Computed values

## rhombohedral AlF3, Si_F defect
DFT (r2SCAN) results
number of unpaired electrons (q = -3): 0.0
Si local moment for q = +2 (PAW sphere): 0.22 μB
Si local moment for q = 0 (PAW sphere): 0.32 μB
Si local moment for q = -2 (PAW sphere): 0.28 μB

## 2H-WSe2, Al_W defect
r²SCAN+rVV10 results
remark: the spin is unsure
number of unpaired electrons (q = 0): 1
number of unpaired electrons (q = -2): 1
number of unpaired electrons (q = -3): 0.0
Al local moment for q = 0 (PAW sphere): 0.00 μB
Al local moment for q = -2 (PAW sphere): 0.00 μB

## ferroelectric LiTaO3 (R3c, rhombohedral), La_Li defect
DFT (r2SCAN) results
number of unpaired electrons (q = +2): 0.0
number of unpaired electrons (q = +1): 1

## α-GeTe (R3m), interstitial Co
r²SCAN+rVV10 results
remark: a lower state may be missing
number of unpaired electrons (q = +1): 2
number of unpaired electrons (q = -1): 0.0
Co local moment for q = +1 (PAW sphere): 1.67 μB

## HfZrO4 (Cmmm), Al on Zr's site
DFT (r2SCAN) results
number of unpaired electrons (q = +1): 0.0
number of unpaired electrons (q = 0): 1
number of unpaired electrons (q = -1): 0.0

## 2H-MoSe2 (P6_3/mmc, hexagonal), Ga_Mo defect
r²SCAN+rVV10 results
remark: the spin is unsure
number of unpaired electrons (q = -1): 2
number of unpaired electrons (q = -2): 1
number of unpaired electrons (q = -3): 0.0
Ga local moment for q = -1 (PAW sphere): 0.00 μB
Ga local moment for q = -2 (PAW sphere): 0.01 μB

## 2H-MoS2 (P63/mmc), Na on Mo's site
r²SCAN+rVV10 results
remark: the spin is unsure
number of unpaired electrons (q = 0): 1
Na local moment for q = 0 (PAW sphere): 0.00 μB

## diamond cubic Si (Fd-3m, cubic), C_i defect
DFT (r2SCAN) results
remark: the spin is unsure; a lower state may be missing
number of unpaired electrons (q = +1): 1
number of unpaired electrons (q = 0): 0.0
number of unpaired electrons (q = -1): 1
C local moment for q = +1 (PAW sphere): 0.33 μB
C local moment for q = -1 (PAW sphere): 0.02 μB

## wurtzite AlN (P63mc), interstitial Li
DFT (r2SCAN) results
remark: a lower state may be missing
number of unpaired electrons (q = +1): 0.0
number of unpaired electrons (q = 0): 1

## fluorite CaF2, P_Ca defect
DFT (r2SCAN) results
number of unpaired electrons (q = -4): 1

## 2H-WS2, B_W defect
r²SCAN+rVV10 results
remark: the spin is unsure
number of unpaired electrons (q = 0): 1
number of unpaired electrons (q = -2): 1
B local moment for q = 0 (PAW sphere): 0.00 μB
B local moment for q = -2 (PAW sphere): 0.01 μB

## 4H-SiC (P6_3mc, hexagonal), Sb_C defect, on the 2b site with 4 Si neighbours at a mean 1.88 Å
DFT (r2SCAN) results
number of unpaired electrons (q = +1): 0.0
number of unpaired electrons (q = 0): 1
Sb local moment for q = 0 (PAW sphere): 0.01 μB

## cubic In2O3, Re_In defect, on the 24d site with 6 O neighbours at a mean 2.19 Å
DFT (r2SCAN) results
remark: a lower state may be missing; the spin is unsure
number of unpaired electrons (q = +4): 0.0
number of unpaired electrons (q = +3): 1
number of unpaired electrons (q = +2): 2
Re local moment for q = +3 (PAW sphere): 0.80 μB
Re local moment for q = +2 (PAW sphere): 1.60 μB

## monoclinic HfO2, Mn_Hf defect
DFT (r2SCAN) results
number of unpaired electrons (q = +1): 2
number of unpaired electrons (q = 0): 3
number of unpaired electrons (q = -1): 4
number of unpaired electrons (q = -2): 5
Mn local moment for q = +1 (PAW sphere): 2.94 μB
Mn local moment for q = 0 (PAW sphere): 2.94 μB

## cubic AlP, Mg_Al defect
DFT (r2SCAN) results
number of unpaired electrons (q = 0): 1
number of unpaired electrons (q = -1): 0.0

## c-BP, Zn at the B position
DFT (r2SCAN) results
number of unpaired electrons (q = 0): 1
number of unpaired electrons (q = -1): 0.0

## rutile SnO2 (P42/mnm), Ca on Sn's site
DFT (r2SCAN) results
number of unpaired electrons (q = 0): 0.0
number of unpaired electrons (q = -1): 1
number of unpaired electrons (q = -2): 0.0

## anatase (TiO2), B_Ti defect
DFT (r2SCAN) results
number of unpaired electrons (q = +3): 0.0
number of unpaired electrons (q = +2): 1
number of unpaired electrons (q = +1): 0.0
number of unpaired electrons (q = -1): 0.0

## sapphire (Al2O3), Rh_Al defect
DFT (r2SCAN) results
remark: the spin is unsure
number of unpaired electrons (q = -4): 0.0
Rh local moment for q = +3 (PAW sphere): 1.30 μB
Rh local moment for q = +2 (PAW sphere): 1.11 μB
Rh local moment for q = +1 (PAW sphere): 0.72 μB
Rh local moment for q = -1 (PAW sphere): 0.79 μB
Rh local moment for q = -2 (PAW sphere): 1.66 μB

## wurtzite GaN (P6_3mc, hexagonal), Au_Ga defect
DFT (r2SCAN) results
remark: the spin is unsure
number of unpaired electrons (q = +1): 3
number of unpaired electrons (q = -1): 1
number of unpaired electrons (q = -2): 0.0
Au local moment for q = +1 (PAW sphere): 0.74 μB
Au local moment for q = -1 (PAW sphere): 0.28 μB

## GaAl7N8 (Cm, monoclinic), Zn_Ga defect, an ordered alloy
DFT (r2SCAN) results
number of unpaired electrons (q = 0): 1
number of unpaired electrons (q = -1): 0.0

## YAl3N4 (Cm, monoclinic), Ge_Al defect, an ordered alloy, on the 2a site with 4 N neighbours at a mean 1.96 Å
DFT (r2SCAN) results
number of unpaired electrons (q = +1): 0.0
number of unpaired electrons (q = 0): 1
number of unpaired electrons (q = -1): 0.0

## cristobalite-like GeSe2 (I-42d, tetragonal), Mg_Ge defect
r²SCAN+rVV10 results
number of unpaired electrons (q = 0): 0.0
number of unpaired electrons (q = -1): 1
number of unpaired electrons (q = -2): 0.0

## C-type Dy2O3, C_i defect
DFT (r2SCAN) results
remark: the spin is unsure; a lower state may be missing
number of unpaired electrons (q = -2): 0.0

## wurtzite CdS (P63mc), interstitial N
r²SCAN+rVV10 results
remark: the spin is unsure; a lower state may be missing
number of unpaired electrons (q = +1): 2
number of unpaired electrons (q = 0): 1
number of unpaired electrons (q = -1): 0.0
N local moment for q = +1 (PAW sphere): 0.70 μB
N local moment for q = 0 (PAW sphere): 0.48 μB

## GeSi3 (P-4m2, tetragonal), Mn_Ge defect, an ordered alloy
DFT (r2SCAN) results
number of unpaired electrons (q = +1): 2
number of unpaired electrons (q = 0): 3
number of unpaired electrons (q = -1): 4
Mn local moment for q = +1 (PAW sphere): 3.21 μB
Mn local moment for q = 0 (PAW sphere): 3.40 μB
Mn local moment for q = -1 (PAW sphere): 3.63 μB

## ZnInGaO4 (R3m, rhombohedral), Mn_i defect
DFT (r2SCAN) results
remark: a lower state may be missing; the guest may have taken a host atom's site
number of unpaired electrons (q = +4): 3
number of unpaired electrons (q = +3): 4
Mn local moment for q = +4 (PAW sphere): 2.78 μB
Mn local moment for q = +3 (PAW sphere): 3.63 μB

## zinc-blende BN, Sn_B defect
DFT (r2SCAN) results
number of unpaired electrons (q = +1): 0.0
number of unpaired electrons (q = 0): 1

## B3 AlSb, Mo_i defect
r²SCAN+rVV10 results
remark: the spin is unsure; a lower state may be missing
number of unpaired electrons (q = +2): 2
number of unpaired electrons (q = +1): 1
number of unpaired electrons (q = 0): 0.0
Mo local moment for q = +2 (PAW sphere): 1.41 μB
Mo local moment for q = +1 (PAW sphere): 0.72 μB

## zinc-blende InSb, Na_In defect
r²SCAN+rVV10 results
number of unpaired electrons (q = 0): 0.0
number of unpaired electrons (q = -1): 1
number of unpaired electrons (q = -2): 0.0

## zinc-blende GaP (F-43m), interstitial Si
DFT (r2SCAN) results
remark: the spin is unsure; a lower state may be missing
number of unpaired electrons (q = +2): 0.0

## Y3Al5O12 garnet, Zr_Al defect, on the 16a site with 6 O neighbours at a mean 1.92 Å
DFT (r2SCAN) results
number of unpaired electrons (q = +1): 0.0
number of unpaired electrons (q = 0): 1